Computed values

Formula & System & Functional & Remark & Result \\
\hline
Zr on W's site beside an adatom of H in free-standing monolayer 2H-WSe2 & - & rev-vdW-DF2 & the same atoms are lower as another defect; such values missed their lab check & (-1/0) level relative to the valence band maximum 0.49 eV; (-1/0) level's depth below the conduction band minimum 1.11 eV; position of the 0/-1 defect transition level relative to E$_{vac}$ -4.82 eV \\
bare Pt(111) slab & reaction [C6H6N]H* + Hf(NMe2)4 → [C6H6N]Hf(NMe2)3* + HNMe2 (Hf(NMe2)4 = tetrakis(dimethylamido)hafnium) at a full inhibitor layer of aniline (bound by aniline → aniline*; 1.8 per nm²), 1.67 nm² cell, gas at 10 Pa & transition-state theory on r²SCAN+rVV10 & not checked against measurements; with estimated vibrations & log₁₀ of the net reaction rate per surface site (s⁻¹) at 150 °C, side reactions ignored 1.4; log₁₀ of the net reaction rate per surface site (s⁻¹) at 250 °C, side reactions ignored 0.0; log₁₀ of the net reaction rate per surface site (s⁻¹) at 350 °C, side reactions ignored -1.0 \\